Task: estimate the HSE06 result for a Si vacancy near the SiO₂/relaxed Si₀.₂₅Ge₀.₇₅(001) interface (8.0 Å into the Si0.25Ge0.75 from interface 1, at a site bonded to 3 Ge + 1 Si) (remark: one site in one model; one charge is only metastable; includes a wider rearrangement of the stack; the carrier is trapped on other atoms nearby; not converged with the cell's size; this method missed its lab check).
Answer: ε(+1/0) − E_VBM, Si₀.₂₅Ge₀.₇₅ -0.15 eV, (+1/0) charge transition level below the CBM of Si₀.₂₅Ge₀.₇₅ 0.98 eV, E(+1/0) − EV, with EV of amorphous SiO₂ 4.22 eV and conduction band minimum of amorphous SiO₂ minus the (+1/0) charge transition level 3.25 eV